First-principles data

* N_O point defect close to the interface of amorphous Al$_{2}$O$_{3}$ on amorphous InGa$_{3}$Zn$_{2}$O$_{8}$, 6.3 Å deep in the a-InGa$_{3}$Zn$_{2}$O$_{8}$ layer measured from interface 1, bonded to 1 Ga, 2 In and 1 Zn: TASK (remark: one site in one model; a metastable level in HSE06; not converged with the cell's size; the same calculation in HSE06 missed its lab check) transition level above valence band of amorphous InGa3Zn2O8 (+1/0) 1.04 eV
* the reaction SiHF2* → SiF2* + H* on Si-terminated ZrSi2(021) (axes c < a < b): rev-vdW-DF2 Si-H distance in the transition state (breaking bond) 2.13 Å, magnitude of the transition state's imaginary frequency (rigid slab) 630 cm-1, net Bader charge on the adsorbate in the transition state -0.61 e, zero-point correction to the forward barrier -0.11 eV
* diamond cubic silicon in No. 227, complex formed by a F interstitial defect and an O interstitial defect, total magnetization (μB): 1 for q = 0, 0 for q = -1, metastable minimum for q = 0: HSE (remark: one charge is never the lowest (negative U); from an extrapolated curve; such barriers missed their lab check, and real ones can be far lower) Marcus capture barrier (electron capture at charge 0) 0.16 eV, classical capture barrier from the configuration-coordinate curves (hole capture at charge -1) 0.00 eV, Marcus capture barrier (hole capture at charge -1) 0.01 eV
* Al(CH3)3 adsorbed on Al-terminated θ-CuAl2(001) precovered with 1.1 iPr-amd per nm², 1.83 nm² cell, iPr-amd: N,N'-diisopropylacetamidinate: RPBE//rev-vdW-DF2 (remark: the same calculation in rev-vdW-DF2 missed its lab check on clean surfaces; the clean surface's cell may differ in width) change in adsorption energy from the clean surface (positive if weaker) 0.49 eV
* I:CdS in the wurtzite (P6₃mc) structure at [I] = 2.8×10²⁰ cm⁻³, i.e. 1.39% of the S sites, non-SOC calculation, ordered array of charge-neutral dopants, undoped r2SCAN+rVV10 cell parameters: TASK on r2SCAN geometries (remark: not checked against measurements) Fermi level above the conduction band edge (undoped host with as many electrons in jellium) 0.574 eV
* reaction Ru(Me-amd)2(CO)2* → Ru(Me-amd)2(CO)* + CO* on Ru(0001) precovered with 5.7 NH per nm², 1.59 nm² cell, Me-amd: N,N'-dimethylacetamidinate: RPBE//rev-vdW-DF2 (remark: the clean surface was searched harder than the layer; it binds differently on the clean surface) energy of the transition state less that on the clean surface, both relative to the gas 1.62 eV
* gas-phase protolysis MoH2(EtCp)2 + CH3OH → MoH2(CH3O)(EtCp) + EtCpH, EtCpH: 1-ethylcyclopentadiene: ωB97X-D3(BJ) Mo-C distance (reacting bond in the first reactant) 2.22 Å, Mo-C Mayer bond order (reacting bond in the first reactant) 2.37, Hirshfeld charge on the Mo in the first reactant 0.35 e, H-O distance (reacting bond in the second reactant) 0.96 Å, H-O Mayer bond order (reacting bond in the second reactant) 0.98
* clean β-Ga$_{2}$O$_{3}$(010) slab, Al atom (in C4H10AlO; bonded to C and O, and to 3 O of the surface) of reacted AlMe2(OiPr) (split into C4H10AlO (on Ga and O) and CH3 (on Ga)), 0.73 nm⁻² coverage: HSE06 ΔSCF on r2SCAN+rVV10 geometries (remark: not checked against measurements; the surface is metastable, as it has a lower form; other products may be lower) core-level Al 2p3/2 binding-energy shift (relative to Al bonded to O and 2 C in gaseous AlMe2(OiPr)) -0.43 eV
* amorphous In-Zn oxide (In:Zn = 5:1), O vacancy with one H 3.6 Å away (charge 0; as H on metal; the missing O was bonded to 4 In; the metals nearest to the vacant site are In at 2.0 Å, In at 2.2 Å, In at 2.4 Å, In at 2.5 Å and In at 3.5 Å): HSE (remark: not checked against measurements; a learned potential made the glass; it may ionize in a larger cell) energy relative to the mean of the two neighbouring charge states (positive if this form is never stable) 1.45 eV
* Pd$_{2}$Si (palladium silicide) in No. 189, Li diffusion via vacancies, on the Pd sublattice, in a pair with one Pd vacancy: optB86b-vdW on r2SCAN geometries (remark: the same calculation in r2SCAN missed its lab check; the whole cell distorts, so it may depend on the cell's size) activation energy of diffusion at a fixed vacancy concentration 1.20 eV
* rutile germania, W incorporated on the Ge sublattice, N↑ − N↓ equivalent to 0 μB at q = +2 and 1 μB at q = +1: DD-r2SCAN transition level above valence band (+2/+1) 1.96 eV, transition level below conduction band (+2/+1) 3.04 eV
* diamond-cubic Ge in Fd-3m, Y on Ge's site, at the measured lattice, charge 0, spin 1/2, about C3v symmetry, nucleus: Ge with 4 Ge at 2.45 to 2.48 Å, 4.35 Å from the atom with the most spin, mean of 3 alike: DD-PBE0 on HSE06 geometries (remark: this charge is never the stable one; probably depends on the cell's size; sensitive to the k-mesh) net spin on the atom (in its Voronoi cell) 0.025 electrons
* amorphous InGaZnO4 (cooled at 3 K/ps), metal atom (of those within 4 Å) whose 1s level changes most at interstitial H (charge +1): HSE06 ΔSCF on r2SCAN geometries (remark: not checked against measurements; a learned potential made the glass; some sites include a lasting rearrangement of the glass) scatter (1σ) of the core-level Ga 2p binding-energy shift (over 8 sites where that is Ga) 0.34 eV, scatter (1σ) of the core-level In 3d binding-energy shift (over 18 sites where that is In) 0.25 eV
* the reaction Ir(CH2CHCH)* → Ir* + CH2CHCH* on Al/Ir-terminated IrAl(110) precovered with 5.9 Al(CH3) per nm², 1.02 nm² cell: harmonic transition-state theory on rev-vdW-DF2 (remark: this method missed its lab check on clean surfaces' barriers; the saddle is mainly another motion than the bond's breaking) log10 of the backward rate constant in s⁻¹ (300 °C, per site at unit coverages) 3.5
* perovskite CaTiO$_{3}$ with 1 Ca replaced by Cd in a supercell of 8 formula units, relaxed to zero stress, space group Pm: GGA-PBEsol (remark: not checked against measurements) lowest zone-center optical phonon (40-atom cell, no LO-TO splitting) 71 cm-1, highest zone-center optical phonon (40-atom cell, no LO-TO splitting) 795 cm-1
* reaction Co(tmeda)Cl2* → Co(CH3N(CH2)CH2CH2N(CH3)CH3)Cl2* + H* on Co/Si-terminated CoSi(100) precovered with 2.6 N(CH3)2 per nm², 1.56 nm² cell, tmeda: tetramethylethylenediamine: harmonic transition-state theory on RPBE//rev-vdW-DF2 (remark: the barrier may be far too high, as the path may not begin at the reactant's lowest pose; any barrier to entering the layer is left out; may be too fast, as any rise to the separated fragments isn't counted) log10 of the reaction probability per collision from the gas (300 °C, if the layer doesn't block it) -33.8